We ran PBEsol on rescaled r2SCAN geometries on an additional He atom in a-Ti35Si22N43 (zero-point energy omitted, average of the model structures) (remark: not checked against measurements; for H in metallic glasses such barriers are mostly above the measured ones; a learned potential made the glass) and found that its activation energy of permeation (per atom, from He gas) is 2.55 eV.

When an ordered monolayer of the thiol C11H25NS (R-SH → RS* + ½ H2, R = 11-aminoundecyl) on clean nickel (111) surface (grafting density 4.81 molecules/nm², 1 per simulation cell) is calculated with BEEF-vdW on rev-vdW-DF2 geometries (remark: not checked against measurements; uncertain by about 0.2 μB), the change in the ferromagnetic slab's spin moment on coating is -0.4 μB per molecule.

We ran r2SCAN+rVV10 on the band of the skeletal bend at C bonded to three C and Hf (mixed with the skeletal bend at CH bonded to two C and Hf; the higher in wavenumber of 2 such; 2 modes per cell) at the reacting site after the step Si-H* + Hf(MeCp)2Me(OMe) → Si-Hf(MeCp)2(OMe)* + CH4 on Si(100)-(2×1), with one H on each dimer atom (1.2 nm² cell) (remark: the product may have lower forms) and found that its harmonic wavenumber (intensity-weighted mean) is 633 cm-1 and its harmonic wavenumber with D in place of H is 555 cm-1.

When interstitial H in non-crystalline In-Zn oxide of metal ratio In:Zn = 1:1 (mean of the values at the individual sites) is calculated with DD-PBE0 + transition-state theory with r2SCAN prefactors (remark: a learned potential made the glass; not checked against measurements; leaves out hops that are too fast for the theory, which lowers the mean), the log10 of the lowest-barrier hop's rate per second (charge +1, the proton moves to another O, at 400 °C) is 8.1.

When O adatom added to Al/Co-terminated CoAl(110) precovered with O at 6.6 nm⁻² (0.91 nm² surface supercell) is calculated with r2SCAN+rVV10//rev-vdW-DF2 (remark: the same calculation in rev-vdW-DF2 missed its lab check on clean surfaces; the energy of spin polarization is rev-vdW-DF2's; the slab's lower magnetic state isn't used), the formation energy (against H2O(g) and H2(g)) is -1.12 eV and the change in adsorption energy from the clean surface (positive if weaker) is -0.29 eV.

When Sr_Hf-W_Hf in monoclinic HfO2 (charge -1, spin 1/2, about C1 symmetry, nucleus: W with 7 O at 1.88 to 2.23 Å, part of the defect and with the most spin) is calculated with DD-PBE0 on HSE06 geometries (remark: transition-metal guests' couplings missed their lab check; the orbital term is left out, and may be large; the isotropic part lacks core polarization), the axial ¹⁸³W hyperfine coupling b (A∥ = a + 2b) is -32.1 MHz.

We ran r2SCAN + transition-state theory on interstitial H in non-crystalline Sn-Zn oxide of metal ratio Sn:Zn = 1:1 (mean of the samples) (remark: a learned potential made the glass; the activation energy is too high, to judge by measurements on In-Ga-Zn oxides) and found that its log10 of the defect's diffusivity in cm²/s (at 100 °C, Fermi level at the conduction band minimum, with trapping at charge -1) is -17.0, its log10 of the defect's diffusivity in cm²/s (at 200 °C, Fermi level at the conduction band minimum, with trapping at charge -1) is -13.8, its log10 of the defect's diffusivity in cm²/s (at 300 °C, Fermi level at the conduction band minimum, with trapping at charge -1) is -11.7 and its log10 of the defect's diffusivity in cm²/s (at 400 °C, Fermi level at the conduction band minimum, with trapping at charge -1) is -10.3.

When the [MoO2F(OH)(H2O)2]/[MoOF(OH)3(H2O)]⁻ half-cell couple (aq) is calculated with ωB97M-V/SMD//B3LYP-D4 with 12 explicit outer waters (remark: the method's mean absolute error on like measurements is 0.19 V), the standard reduction potential vs SHE is 0.06 V.

We ran r2SCAN on a Ga atom (bonded to 5 O; 3.84 Å from the defect) at interstitial H (charge -1; as H on metal; nearest metals Ga at 1.6 Å, Ga at 1.6 Å, Ga at 2.5 Å, Ga at 3.1 Å and Ga at 3.3 Å) in amorphous InGaZnO_x (In/Ga/Zn molar ratio 1/4/1) (remark: such values missed their lab check; a learned potential made the glass; usually not the lowest form at this charge; includes a lasting rearrangement of the glass) and found that its quadrupole coupling C_Q of ⁷¹Ga is 16.9 MHz and its field-gradient asymmetry η is 0.87.

We ran transition-state theory on HSE06//r2SCAN+rVV10 with r2SCAN+rVV10's prefactor on one gallium atom adsorbed on a 1T-phase PtSe2 monolayer (remark: the same calculation in r2SCAN+rVV10 missed its lab check on barriers; the program warned about an electronic state; may depend on the cell and k-mesh) and found that its rate per path of hopping in the easiest direction (25 °C) is 5.8e+09 s⁻¹, its rate per path of hopping in the easiest direction (100 °C) is 2e+10 s⁻¹ and its rate per path of hopping in the easiest direction (250 °C) is 7.9e+10 s⁻¹.

We ran B3LYP-D4/C-PCM with no outer waters on the [Cu(C6H5N3)2(H2O)4]²⁺ complex in water (octahedral, doublet, ligand bound by 2 ring N, protonated at ring N ×2; ligand, in any protonation state: benzotriazole) and found that its bond length from Cu to the ligand's ring N is 2.005 Å, its shortest bond length from Cu to water is 2.053 Å and its longest bond length from Cu to water is 2.375 Å.

When the point defect Nb_Ge in Ge4SeS3 [No. 2] (ordered alloy phase, 2i site with 3 S in the first coordination shell, ⟨d⟩ = 2.44 Å, atoms exchanged with pure-element reservoirs) is calculated with r2SCAN+rVV10 with HSE06 band edges (remark: not checked against measurements), the formation energy with Fermi level in mid gap is -0.25 eV and the most stable charge with Fermi level in mid gap is 0.00 e.

We ran r2SCAN ΔSCF on r2SCAN+rVV10 geometries on an N atom (bonded to 2 H and C, and to Cu of the surface) of intact adsorbed aniline on bare Cu2O(111) (coverage 0.81 per nm²) (remark: not checked against measurements; another termination may be more stable; the surface is metastable, as it has a lower form; includes a rearrangement of the slab) and found that its core-level N 1s binding-energy shift (relative to N bonded to 2 H and C in gaseous aniline) is 0.87 eV, its initial-state part of the N 1s shift (relative to N bonded to 2 H and C in gaseous aniline) is 2.72 eV and its final-state (screening) part of the N 1s shift (relative to N bonded to 2 H and C in gaseous aniline) is -1.85 eV.

We ran G0W0@ωB97X-D3(BJ)//ωB97X-D3(BJ) on gaseous InHF (name: fluorohydridoindium) (remark: not checked against measurements) and found that its binding energy of occupied level 7 (counted from the highest, with levels of like energy grouped) is 15.0 eV, its binding energy of occupied level 8 (counted from the highest, with levels of like energy grouped) is 25.3 eV, its binding energy of occupied level 9 (counted from the highest, with levels of like energy grouped) is 25.6 eV and its binding energy of occupied level 10 (counted from the highest, with levels of like energy grouped) is 34.0 eV.

When the point defect Ce_B in c-BN (chemical potentials referenced to the elemental phases) is calculated with rev-vdW-DF2 with HSE06 band edges (remark: not converged with the cell's size; not checked against measurements), the formation energy with Fermi level in mid gap is 12.32 eV and the most stable charge with Fermi level in mid gap is 1 e.

When cleavage of hydrogen from surface-bound SiH2I2, with SiHI2 and H both staying adsorbed, on Mo5Si3(110) terminated by silicon is calculated with optB88-vdW//rev-vdW-DF2 (remark: the same calculation in rev-vdW-DF2 missed its lab check; it probably has a faster way to split; further bonds break past the saddle), the activation barrier from the adsorbed reactant is 0.89 eV and the energy of the transition state relative to the gas-phase reactant is -1.10 eV.

We ran PBE0-D3(BJ)/SMD//B3LYP-D4 on HO2⁻-induced Hf–O scission in Hf(OH)3-OHf(OH)3 (a cluster mimicking HfO2) in aqueous medium via a pathway that preserves the reagent's O–O bond (3 extra explicit H2O, [etchant] = 1 M, incoming ligand coordinates to the metal first) (remark: this method missed its lab check; includes the metal's uptake of water; the metal may hold too few waters; forms with a further bridge, which can be much lower, were left out) and found that its Gibbs energy of the third intermediate relative to the separated reactants (with the bond whole and a new group other than water on the metal, 25 °C) is -123.5 kJ/mol, its Gibbs energy of the fourth transition state relative to the separated reactants (Hf-O breaks, 25 °C) is -86.8 kJ/mol and its Gibbs energy of the product complex relative to the separated reactants (25 °C) is -101.4 kJ/mol.

We ran DD-PBE0 on HSE06 geometries on P_Si-Ti_Si in beta-Si3N4 (charge -2, spin 1/2, about C1 symmetry, nucleus: Ti with 4 N at 1.93 to 1.99 Å, part of the defect and with the most spin) (remark: transition-metal guests' couplings missed their lab check; much of the isotropic part may be the PAW potential's error; the orbital term is left out, and may be large) and found that its isotropic ⁴⁷Ti hyperfine coupling a is 32.7 MHz.

We ran r2SCAN on an O atom (bonded to 2 Zr at 1.99 to 2.18 Å and 1 La at 2.19 Å; bonded to the added La; 2.6 Å into the monoclinic ZrO2(010) from the electrode's outer plane) at La on Ti's site (0.6 Å outside the electrode's outer plane) in a stack of metal-insulator-metal stack of monoclinic (010) ZrO2 with (001) TiN electrodes and an additional oxygen dose of 5.5 × 10¹⁴ atoms/cm² (remark: one small model of the interface) and found that its Bader charge of O (ground state) is -1.27 e and its gain of electrons on the atom with a core hole (in the bands within about 1 eV of the Fermi level) is 0.00.

When an ordered monolayer of the amine C18H39N (R-NH2 → RNH2*, R = octadecyl) on clean copper (110) surface (grafting density 3.72 molecules/nm², 1 per simulation cell) is calculated with BEEF-vdW on rev-vdW-DF2 geometries (remark: not checked against measurements), the work function of the uncoated surface is 4.66 eV.

When atomic H adsorbed on Al-terminated Al3Ta(110) precovered with 21.5 H per nm² (1.4 nm² cell) is calculated with r2SCAN+rVV10//rev-vdW-DF2 (remark: the same calculation in rev-vdW-DF2 missed its lab check on clean surfaces; the layer rearranges into a higher form than its reference, and a lower one may exist; the layer is metastable), the formation energy (against H2(g)) is 0.27 eV and the change in adsorption energy from the clean surface (positive if weaker) is 0.22 eV.

We ran r2SCAN on an O atom (bonded to 4 In; 3.31 Å from the defect) at an O vacancy (charge +2; the missing O was bonded to 3 In; nearest metals In at 2.2 Å, In at 2.3 Å, In at 2.5 Å, In at 3.4 Å and In at 3.4 Å) in amorphous oxide of In and Ga in the atomic ratio 2:1 (remark: such values missed their lab check; a learned potential made the glass; the sign means little, as η is near 1) and found that its quadrupole coupling C_Q of ¹⁷O is 2.94 MHz and its field-gradient asymmetry η is 0.96.

We ran LAK on r2SCAN geometries on an In atom (neighbours O at 2.06, 2.07, 2.12, 2.28 and 2.51 Å; nearest metal Ga at 2.90 Å; 4.53 Å from the defect) at an O vacancy with one H 2.9 Å away (charge 0; as H on metal; the missing O was bonded to 3 In; the metals nearest to the vacant site are In at 2.1 Å, In at 2.5 Å, In at 2.6 Å, Ga at 2.7 Å and Ga at 3.1 Å) in amorphous InGaZnO_x (In/Ga/Zn molar ratio 2/1/3) (remark: not checked against measurements; a learned potential made the glass; the structure isn't a minimum in HSE06; it may ionize in a larger cell; the isotropic part lacks core polarization; this form is never the stable one in HSE06) and found that its isotropic ¹¹⁵In hyperfine coupling is 69.2 MHz, its principal ¹¹⁵In hyperfine value (smallest in size) is 68.4 MHz, its principal ¹¹⁵In hyperfine value (middle in size) is 68.6 MHz and its principal ¹¹⁵In hyperfine value (largest in size) is 70.5 MHz.

When N_O-H complex near the a-HfO2/a-In3GaZn2O8 interface (6.4 angstroms inside the In3GaZn2O8 (amorphous) from interface 1) is calculated with r2SCAN (remark: one site in one model; one charge is only metastable; the glass itself may hold the carrier; the passivant doesn't stay bonded at the defect; includes a wider rearrangement of the stack; its depth differs with its charge; the same calculation in HSE06 missed its lab check), the transition level above valence band of amorphous In3GaZn2O8 (+6/+4) is -0.15 eV and the transition level above valence band of amorphous In3GaZn2O8 (+5/+4) is -0.52 eV.